DFT results

GGA-PBE predicts that YGaSc4N6 (space group P2/c) (2 + 2 superlattice) has a ρ_calc of 4.939 g/cm3, a mean nearest-neighbour (NN) spacing of 2.219 angstrom, an a of 7.917 angstrom, a unit-cell parameter b of 6.454 angstrom, a lattice constant c of 5.561 angstrom and a conventional unit-cell parameter β of 90.68 degrees.
GGA-PBEsol predicts that Co2NiPtSi4 (space group Pmm2) (2 + 2 superlattice) has a ρ_calc of 8.442 g/cm3, a mean nearest-neighbour (NN) spacing of 2.333 angstrom, an a of 3.323 angstrom, a unit-cell parameter b of 11.88 angstrom, a lattice constant c of 4.822 angstrom and an average distance from Ni to its 6 nearest neighbors of 2.361 angstrom.